With r2SCAN+rVV10, we obtain for orthorhombic BaBi2 (space group Cmcm, orthorhombic) a magnetization M of 0.00 μB per atom.
Calculations on orthorhombic tetraindium triselenide (In4Se3) (space group Pnnm, orthorhombic) with r2SCANh yield a magnetization M of 0.00 μB per atom.
Calculations on hexagonal RaCa2Y6O12 (space group P-6, hexagonal) with r2SCAN yield a magnetization M of 0.00 μB per atom.
With r2SCAN+rVV10, we obtain for monoclinic aluminum telluride (Al2Te3) (space group Cc, monoclinic) a magnetization M of 0.00 μB per atom.
With HSE06, we obtain for Cd2Ta2O7 (space group Fd-3m) a magnetization M of 0.00 μB per atom.
Calculations on monoclinic CuMg2InSe4 (space group Cm, monoclinic) with HSE06 yield a magnetization M of 0.00 μB per atom.
With r2SCAN, we obtain for rhombohedral Sc3GaS6 (space group R3, rhombohedral) a magnetization M of 0.00 μB per atom.
Calculations on orthorhombic Sb2SiO5 (space group Cmc2_1, orthorhombic) with HSE06 yield a magnetization M of 0.00 μB per atom.
Calculations on cubic Sc2RuIn (space group Fm-3m, cubic) with r2SCAN yield a magnetization M of 0.00 μB per atom.
Calculations on diaspore-type scandium oxyhydroxide with r2SCAN yield a magnetization M of 0.00 μB per atom.
Calculations on tetragonal SrZnSb2 (space group P4/nmm, tetragonal) with r2SCAN+rVV10 yield a magnetization M of 0.00 μB per atom.
Calculations on tetragonal Ca7Bi3O2 (space group I4/mmm, tetragonal) with r2SCAN+rVV10 yield a magnetization M of 0.00 μB per atom.
Calculations on tetragonal Zn2SiTe4 (space group I-42m, tetragonal) with r2SCAN yield a magnetization M of 0.00 μB per atom.
With r2SCAN, we obtain for trigonal Hf3OsCu2 (space group P-3m1, trigonal) a magnetization M of 0.00 μB per atom.
Calculations on Y2W2C3 (space group C2/m) with r2SCAN yield a magnetization M of 0.00 μB per atom.
Calculations on hexagonal Y10In3Bi3 (space group P-62m, hexagonal) with PBEsol yield a magnetization M of 0.00 μB per atom.
Calculations on orthorhombic dysprosium aluminate (DyAlO3) (space group Pnma, orthorhombic) with r2SCAN0 (remark: 4f moments left out) yield a magnetization M of 0.00 μB per atom.
Calculations on Mg3Ag2Ga9 (space group Immm) with r2SCAN yield a magnetization M of 0.00 μB per atom.
With r2SCAN+rVV10, we obtain for orthorhombic YNiGa (space group Pnma, orthorhombic) a magnetization M of 0.00 μB per atom.
With r2SCAN, we obtain for La2NiSb (space group Pnma) a magnetization M of 0.00 μB per atom.
With PBEsol, we obtain for TiAu2 (space group I4/mmm) a magnetization M of 0.00 μB per atom.
Calculations on orthorhombic Cd3Br2 (space group Fddd, orthorhombic) with r2SCAN+D4 yield a magnetization M of 0.00 μB per atom.
Calculations on orthorhombic Ti3InO (space group Cmcm, orthorhombic) with r2SCAN yield a magnetization M of 0.00 μB per atom.
With r2SCAN, we obtain for tetragonal TbMn4Si2 (space group P4_2/mnm, tetragonal) (remark: 4f moments left out) a magnetization M of 0.00 μB per atom.